{"formula": "cubic V₃Si", "sg": "Pm3̄n, No. 223", "case": "random distribution of Si on the V sublattice, 6.2 per 100 lattice sites, or 8% of the V sites, atoms at rest, averaged over directions", "xc": "r2SCAN + Kubo-Greenwood on PBEsol geometries", "remark": "not checked against measurements", "residual (zero-temperature) resistivity [μΩ·cm]": 124, "residual electrical resistivity normalized by defect concentration [μΩ cm per % of sites]": 20}
{"formula": "beta-Ga2O3", "sg": "C2/m", "case": "Co on Ga's site, in its lowest form at each charge", "xc": "r²SCAN", "remark": "not checked against measurements", "relaxation volume for q = -1, EF at the VBM [Å^3]": 3.7, "Ω_rel for q = -1 with EF at the conduction-band minimum [Å^3]": -3.5}